Calculated properties

Q: What does r²SCAN+rVV10 give for the reaction OH* + EtSH → SEt* + H2O (surface group's replacement) on low-cristobalite SiO2(101) with 4.9 single silanol groups per square nanometre (slab model with a 1.63 nm² lateral cell) (remark: not checked against measurements)?
A: The activation barrier (from the adsorbed state) is 1.61 eV, the transition-state energy (relative to the separated reactants) is 0.97 eV and the reverse barrier (from the adsorbed products) is 1.11 eV.

Q: What does r²SCAN+rVV10 give for the reaction C2H4(g) → C2H4* (addition to dangling bonds; one C atom bonds to each site) at the two atoms of one dimer (bare Si and bare Si) on silicon (001)-2x1 passivated with chlorine except at the sites involved (simulation box cross-sectional area: 2.36 nm2) (remark: this method missed its lab check on barriers)?
A: The activation barrier (from the adsorbed state) is 0.05 eV, the transition-state energy (relative to the separated reactants) is -0.95 eV and the reverse barrier is 1.67 eV.